GGA-PBEsol run on monoclinic Ag2B2SeTe3 (C2, monoclinic) (remark: doubtful) finished: mean electronic relative permittivity = 11.55, long-wavelength refractive index (mean over directions) = 3.398
BLYP+D3(BJ) run on cubic perovskite YbCsCl3 (Pm-3m, cubic) (remark: doubtful) finished: mean electronic relative permittivity = 3.237, long-wavelength refractive index (mean over directions) = 1.799
r²SCAN run on Cs2AgAs (Cmcm) finished: mean electronic relative permittivity = 6.167, long-wavelength refractive index (mean over directions) = 2.483
GGA-PBEsol run on Cs2NaLiTe2 (P-4m2) finished: mean electronic relative permittivity = 4.599, long-wavelength refractive index (mean over directions) = 2.145, birefringence (extraordinary less ordinary index) = -0.064
r2SCAN+D3(BJ) run on Al5PAsSb3 (Imm2), at 3 GPa (remark: doubtful) finished: mean electronic relative permittivity = 9.226, long-wavelength refractive index (mean over directions) = 3.037
AK13 run on orthorhombic HfCu2BaS4 (I222, orthorhombic), +2.4% uniaxial strain along [100] finished: mean electronic relative permittivity = 5.170, long-wavelength refractive index (mean over directions) = 2.274
AM05 run on Ba2SrPbTe2S2 (P2/m) finished: mean electronic relative permittivity = 7.057, long-wavelength refractive index (mean over directions) = 2.657
GAM run on orthorhombic Sn3GeO8 (Immm, orthorhombic) (remark: doubtful) finished: mean electronic relative permittivity = 4.290, long-wavelength refractive index (mean over directions) = 2.071
r²SCAN run on MgZn5Se6 (Cm) finished: mean electronic relative permittivity = 5.958, long-wavelength refractive index (mean over directions) = 2.441
GGA-PBEsol run on RbNaCdTe2 (I-4m2) (remark: doubtful) finished: mean electronic relative permittivity = 6.408, long-wavelength refractive index (mean over directions) = 2.531
GGA-PBEsol run on In2S2Se (Immm) (remark: doubtful) finished: mean electronic relative permittivity = 12.18, long-wavelength refractive index (mean over directions) = 3.490
GGA-PBEsol run on tetragonal NbLi3O4 (I4/mmm, tetragonal), at 1.5 GPa (remark: doubtful) finished: mean electronic relative permittivity = 4.948, long-wavelength refractive index (mean over directions) = 2.224
GGA-PBEsol run on cubic Li8Po3Te (Pm-3m, cubic) finished: mean electronic relative permittivity = 5.709, long-wavelength refractive index (mean over directions) = 2.389, birefringence (extraordinary less ordinary index) = 0.000
r²SCAN run on Mg4Cd2TeSe5 (P1) finished: mean electronic relative permittivity = 4.964, long-wavelength refractive index (mean over directions) = 2.228
PBEsol+U run on SrCaMo2O8 (I-4) finished: mean electronic relative permittivity = 3.834, long-wavelength refractive index (mean over directions) = 1.958, birefringence (extraordinary less ordinary index) = 0.007
GGA-PBEsol run on monoclinic BiScO4 (P2/c, monoclinic) (remark: doubtful) finished: mean electronic relative permittivity = 6.329, long-wavelength refractive index (mean over directions) = 2.516